LiInSe2 in P-4m2 by DFT (PBEsol) => formation energy -0.83 eV per atom
HfZr2 in P-6m2 by rev-vdW-DF2 => density of states within about 0.2 eV of the Fermi level 1.081 states/eV per atom, mean Fermi velocity 3.061 10⁵ m/s
MgTiF6 in C2/m by HSE06+BSE => binding energy of the lowest direct exciton 3.614 eV, energy of the lowest bright exciton 4.597 eV, refractive index at 589 nm with excitons 1.571
Fr5CuO2Te in P4/mmm, -3% biaxial strain in the (110) plane by hybrid DFT (HSE06) (remark: without LO-TO splitting) => highest zone-center phonon frequency 619 cm⁻¹
BaLaAu2Zn2 in P-3m1 by DFT (r2SCAN) => density of states within about 0.2 eV of the Fermi level 0.614 states/eV per atom, Drude plasma energy (mean over directions) 4.187 eV, Drude plasma energy (in the basal plane) 4.772 eV, Drude plasma energy (along c) 2.655 eV, resistivity times mean free path, ρλ (mean over directions) 17.23 10⁻¹⁶ Ω m², resistivity times mean free path, ρλ (in the basal plane) 13.55 10⁻¹⁶ Ω m²
ZrTiAg2Cu2In2 in P-4m2 by DFT (LDA) => density of states within about 0.2 eV of the Fermi level 0.448 states/eV per atom
Sn2Ge3S2Te3 in Cm, -1% uniaxial strain parallel to [100] by DFT (r2SCAN) => lowest optical phonon at the zone centre (negative if imaginary) 31.87 cm⁻¹
Rb2Cs2OBr2 in I4/mmm by BLYP+D3 (remark: without LO-TO splitting) => highest zone-center phonon frequency 155 cm⁻¹